CHCH(O)CHC adsorbed on Ir(111)
functional: RPBE//rev-vdW-DF2
remark: the same calculation in rev-vdW-DF2 missed its lab check
formation energy (against CH4(g), H2O(g) and H2(g)): 6.60 eV

V_O in a-In-Ga-Zn-O (In:Ga:Zn = 2:3:1), 174-atom model no. 3, E_F = E_CBM, chemical potential from ½O2
functional: HSE06 (relaxed in HSE06)
remark: a learned potential made the glass; not checked against measurements
formation energy at the most stable site (charge +2): 2.37 eV
formation energy at the most stable site (charge 0): 2.38 eV

the gas-phase dissociative ionization e⁻ + TiCl2(NH3) → TiCl2 + NH3⁺ + 2 e⁻
functional: B2GP-PLYP-D3(BJ)//ωB97X-D3(BJ)
remark: not checked against measurements
thermochemical threshold energy at 0 K: 11.29 eV

amorphous mixed oxide of indium, gallium and zinc in the atomic proportions 1:3:6, O atom (neighbours Ga at 1.87 Å (which has 4 O), Zn at 1.94 Å (4 O), In at 2.12 Å (5 O)), undefected host, quenched structure no. 1, broadening width 1 eV, energies corrected to reproduce the experimental peak in ZnO
functional: r²SCAN with a full core hole
remark: such values missed their lab check; a learned potential made the glass
onset of the O K-edge absorption (where the cross-section reaches 0.25 Mb): 531.52 eV
centroid of the O K-edge absorption (over 528 to 548 eV): 538.75 eV
peak energy of the O K-edge absorption (1st of 4 peaks): 533.7 eV
peak energy of the O K-edge absorption (2nd of 4 peaks): 538.9 eV
peak energy of the O K-edge absorption (3rd of 4 peaks): 542.1 eV
peak energy of the O K-edge absorption (4th of 4 peaks): 544.1 eV

aqueous-phase reaction of H3PO4 with Ga(OH)2(PH2)(H2O) to form P(O)(OH)2(OGa(OH)2(H2O)) and PH3, 1 M in pure H2O, no dissociation, no explicit solvent waters
functional: LC-ωPBE-D3(BJ)/SMD//B3LYP-D4
remark: checked against only a few measurements
Gibbs energy of reaction at 25 °C: -55.5 kJ/mol

amorphous Ga-Zn oxide (Ga:Zn = 1:2), O atom (bonded to 1 Ga and 3 Zn; 2.84 Å from the defect) at an O vacancy holding one H (charge -1; as H on metal; the missing O was bonded to 2 Ga and 1 Zn; nearest metals Ga at 1.6 Å, Ga at 1.7 Å, Zn at 2.1 Å, Zn at 2.6 Å and Zn at 3.5 Å)
functional: HSE06 on r²SCAN geometries
remark: such values missed their lab check; a learned potential made the glass; metals trap two of the electrons, and in HSE06 such forms are almost never as stable as charge +1
quadrupole coupling C_Q of ¹⁷O: 1.81 MHz

clean Al(111) surface after uptake of 4.8 H atoms/nm², 0.83 nm² slab cell
functional: r²SCAN+rVV10
remark: a rebuilt layer, which a real surface needn't reach; from a provisional projection
mean ICOHP of the intact back bonds to Al before the modification (lifted surface Al bonded to 3 H of the added atoms): -2.22 eV
mean ICOHP of the intact back bonds to Al after the modification (lifted surface Al bonded to 3 H of the added atoms): -3.29 eV

wurtzite AlN co-doped with Mg (25% of cation sites) and Si (25% of cation sites), fully relaxed, single Al24Mg12Si12N48 SQS
functional: DFT (LDA)
static permittivity perpendicular to c (at fixed strain): 8.57
static permittivity along c (at fixed strain): 9.85